First-principles data

r2SCAN run on MnCo7 (space group Fm-3m, cubic) finished: heat of formation = -0.03 eV per atom
AM05 run on Sr2YScAg2Se6 (space group Cm, monoclinic) (remark: doubtful: it includes the strain energy of another functional's geometry) finished: heat of formation = -1.52 eV per atom
LDA run on ordered Al0.8Ga0.2N (space group Immm, orthorhombic) (remark: doubtful: it includes the strain energy of another functional's geometry) finished: heat of formation = -1.38 eV per atom
HSE06 run on LuRhPt (space group Imma, orthorhombic) (remark: doubtful: it includes the strain energy of another functional's geometry) finished: heat of formation = -1.04 eV per atom
r2SCAN+rVV10 run on RuPtGa2 (space group P4/mmm) finished: heat of formation = -0.54 eV per atom
r2SCAN+D3(BJ) run on Ba2Mg2SeS3 (space group Pmm2, orthorhombic) finished: heat of formation = -2.09 eV per atom
PET-OMat-S (machine-learned potential) run on Hg8S6SeTe (space group R3m) finished: heat of formation = -0.12 eV per atom
PBEsol run on AgCuGa2Se4 (space group I-42m) finished: heat of formation = -0.41 eV per atom
PET-MAD-S 1.6 (machine-learned potential) run on Hf2In2N (space group R-3m, rhombohedral) finished: heat of formation = -0.93 eV per atom
PET-MAD-S 1.6 (machine-learned potential) run on Sc3Tl2InTe6 (space group C2/m, monoclinic) finished: heat of formation = -1.09 eV per atom
r2SCAN run on Sc3GaO (space group Pm-3m, cubic) finished: heat of formation = -1.66 eV per atom
r2SCAN run on Y2Ni2In (space group Immm, orthorhombic) finished: heat of formation = -0.51 eV per atom
r2SCAN run on Ba3SrN4I2 (space group P1) finished: heat of formation = -1.21 eV per atom
r2SCAN run on ordered Sr0.25Ca0.75O (space group Pm-3m, cubic) finished: heat of formation = -3.12 eV per atom
HSE06 run on In4As3Bi (space group P-43m, cubic) finished: heat of formation = -0.25 eV per atom
LDA run on Nb2Zr4B3C (space group C2, monoclinic) (remark: doubtful: it includes the strain energy of another functional's geometry) finished: heat of formation = -0.41 eV per atom
WC run on Zn5S4Se (space group Cm) (remark: doubtful: it includes the strain energy of another functional's geometry) finished: heat of formation = -0.72 eV per atom
r2SCAN+rVV10 run on ScMoCr4 (space group F-43m) (remark: doubtful: it includes the strain energy of another functional's geometry) finished: heat of formation = 0.25 eV per atom
HSE06 run on YZn2Ge (space group P4/mmm, tetragonal) finished: heat of formation = -0.45 eV per atom
HSE06 run on Pd2Au8InSn (space group P-1) finished: heat of formation = -0.19 eV per atom
LDA run on ordered Si0.5Ge0.125Sn0.375 (space group R3m, rhombohedral) (remark: doubtful: it includes the strain energy of another functional's geometry) finished: heat of formation = 0.17 eV per atom
HSE06 run on In2Ga3P3O3 (space group Pmm2, orthorhombic) (remark: doubtful: it includes the strain energy of another functional's geometry) finished: heat of formation = -0.88 eV per atom
MACE-MPA-0 (machine-learned potential) run on Ca3Al2O6 (space group I4/mmm, tetragonal) finished: heat of formation = -3.12 eV per atom; vs measured: Ca3Al2O6 (amorphous): formation enthalpy = -849 kcal/mol, or -3.35 eV/atom
HSE06 run on Cs2SrMnBr6 (space group P-3m1, trigonal) finished: heat of formation = -1.93 eV per atom
PBEsol run on ordered Si0.4Ge0.6 (space group R-3m, rhombohedral) finished: heat of formation = 0.01 eV per atom
SOGGA run on Ti2Pt3 (space group C2/m, monoclinic) finished: heat of formation = -0.91 eV per atom
PET-MAD-S 1.6 (machine-learned potential) run on Rb2Cu2SeTe (space group P-6m2) finished: heat of formation = -0.74 eV per atom
OFR2 run on WSbO4 (space group Pnc2, orthorhombic) (remark: doubtful: it includes the strain energy of another functional's geometry) finished: heat of formation = -1.65 eV per atom
PET-OMAD-S (machine-learned potential) run on NaBr3 (space group P-1, triclinic) finished: heat of formation = -0.92 eV per atom
LDA run on CsK2I3 (space group P-3m1) finished: heat of formation = -2.03 eV per atom
PBEsol run on Zr2Ti2PbSn (space group I4mm) finished: heat of formation = -0.36 eV per atom
r2SCAN+rVV10 run on SnPbSeTe (space group P63mc, hexagonal) finished: heat of formation = -0.28 eV per atom